Calculated properties

orthorhombic ZrTiNbN₃ (Imm2), -2.4% biaxial strain in the (001) plane by GGA-PBEsol => DOS near EF (about ±0.2 eV) 0.373 states/eV per atom, energy relative to the unstrained structure 22.56 meV per atom, average in-plane stress (tensile positive) -14.57 GPa
siderite (FeCO₃) by DFT-LDA => DOS near EF (about ±0.2 eV) 1.021 states/eV per atom, spin polarization ratio near the Fermi energy -100 %, maximum spin magnetic moment on a single atom 3.556 Bohr magnetons; vs experiment: ordered moment 5 μB (calcite type, for Fe, neutron diffraction)
rhombohedral SnZnTe₂ (R3̄m) by TPSS => DOS near EF (about ±0.2 eV) 0.293 states/eV per atom, average Fermi velocity 6.827 10⁵ m/s
orthorhombic TaWN₂ (Pmm2), +1% biaxial strain in the (010) plane by AM05 => DOS near EF (about ±0.2 eV) 0.409 states/eV per atom, average Fermi velocity 4.937 10⁵ m/s
Si2CGe (R3m), +3% biaxial strain in the (0001) plane by GFN1-xTB (tight binding) => DOS near EF (about ±0.2 eV) 0.114 states/eV per atom, energy relative to the unstrained structure 17.05 meV per atom, average in-plane stress (tensile positive) 4.874 GPa
TiWGe (P-62m), -1% biaxial strain in the (11-20) plane by optB88-vdW => DOS near EF (about ±0.2 eV) 0.853 states/eV per atom
orthorhombic Fe₅Ni₃ (Cmmm), +2.4% biaxial strain in the (100) plane by r²SCAN => DOS near EF (about ±0.2 eV) 0.750 states/eV per atom, spin polarization ratio near the Fermi energy -65.93 %, maximum spin magnetic moment on a single atom 2.754 Bohr magnetons
IrNi3Si4 (Pm), -1.5% biaxial strain in the (010) plane by GGA-PBEsol => DOS near EF (about ±0.2 eV) 0.277 states/eV per atom, energy relative to the unstrained structure 2.949 meV per atom, average in-plane stress (tensile positive) -2.814 GPa
monoclinic Pt₂Ni₂GeSi₃ (Pm) by r²SCAN => DOS near EF (about ±0.2 eV) 0.321 states/eV per atom
tetragonal TlInBi₂ (P4/mmm) by GGA-PBE (remark: doubtful: the k-mesh, or the interpolation on it, may be too coarse) => DOS near EF (about ±0.2 eV) 0.503 states/eV per atom, average Fermi velocity 6.477 10⁵ m/s
monoclinic ZrTiGeSi₃ (C2), -3% biaxial strain in the (001) plane, other dimensions held by GGA-PBEsol => DOS near EF (about ±0.2 eV) 0.350 states/eV per atom
Nb by optB86b-vdW => DOS near EF (about ±0.2 eV) 1.533 states/eV per atom, average Fermi velocity 5.541 10⁵ m/s
orthorhombic Hf₄CN₃ (Cmmm), -0.75% uniaxial strain along [010] by GGA-PBEsol => DOS near EF (about ±0.2 eV) 0.240 states/eV per atom, energy relative to the unstrained structure 1.211 meV per atom, uniaxial stress (tension positive) -4.600 GPa
In2PSb (P3m1) by r2SCAN+D3(BJ) (remark: doubtful) => DOS near EF (about ±0.2 eV) 0.026 states/eV per atom
δ-Sb₂Te, -1% biaxial strain in the (0001) plane by revPBE (remark: doubtful) => DOS near EF (about ±0.2 eV) 0.098 states/eV per atom
tetragonal AuAlO₂ (P4/mmm) by DFT-LDA (remark: doubtful) => DOS near EF (about ±0.2 eV) 0.315 states/eV per atom
Ba2PbMoO6 (P4/mmm) by GGA-PBE => DOS near EF (about ±0.2 eV) 0.362 states/eV per atom, spin polarization ratio near the Fermi energy 58.66 %
tetragonal PbCo₂ZrO₆ (P4/mmm) by GGA-PBE => DOS near EF (about ±0.2 eV) 0.473 states/eV per atom, spin polarization ratio near the Fermi energy -29.60 %
rhombohedral Si₅C₃Ge₂ (R3m), at 1.5 GPa by GGA-PBEsol => DOS near EF (about ±0.2 eV) 0.223 states/eV per atom
tetragonal Sn₂Zn₂Se₃Te (P4/mmm) by GGA-PBEsol => DOS near EF (about ±0.2 eV) 0.233 states/eV per atom
monoclinic InSbS₃ (C2/m), on the lattice of BiSbS3 by PBE+D3(BJ) (remark: doubtful) => DOS near EF (about ±0.2 eV) 0.070 states/eV per atom
TiSe₂, two-dimensional crystal, on the lattice of TiS2 by DFT-LDA => DOS near EF (about ±0.2 eV) 0.359 states/eV per atom
orthorhombic TiTaCoAl (Pmmm) by r²SCAN => DOS near EF (about ±0.2 eV) 1.016 states/eV per atom, average Fermi velocity 3.433 10⁵ m/s
trigonal CuGaOTe (P3m1) by GGA-PBE => DOS near EF (about ±0.2 eV) 0.490 states/eV per atom, average Fermi velocity 4.359 10⁵ m/s